Within RPBE//r2SCAN+rVV10, the reaction Y* + BBr3(g) → [1 B in Y's place]* + YBr3(g) at a top Y atom (originally bonded to 5 O) on clean bixbyite Y2O3(111) (1.94 nm² cell) (remark: not checked against measurements) is found to have a reaction energy of the conversion of 0.00 eV.
Within transition-state theory on r2SCAN+rVV10, the reaction N-H* + Hf(NMe2)4 → N-Hf(NMe2)3* + HNMe2 (Hf(NMe2)4 = tetrakis(dimethylamido)hafnium) at a full inhibitor layer of dichlorodimethylsilane (bound by SiMe2Cl2 + H* → SiC2H6Cl* + HCl; 2.6 per nm²), less one molecule per cell, on NH2/NH-terminated amorphous Si3N4 (4.3 NH2/nm², 4.3 NH/nm²) (1.16 nm² cell, gas at 10 Pa) (remark: not checked against measurements; its edge-sharing tetrahedra may be unusually reactive; one patch of a glass that a learned potential made; the slab has a lower form; with estimated vibrations) is found to have a kB T² d ln k/dT for the reaction from the adsorbed state at 250 °C of 0.84 eV, a lg(A/s⁻¹) for the forward reaction of the adsorbed reactant, T = 250 °C of 9.1, a log10(k/s⁻¹) from the adsorbed state at 250 °C of 1.0, a log10(k_rev/s⁻¹) at 250 °C of 4.3 and a log10 of the fraction of impinging molecules that react at 250 °C of -10.6.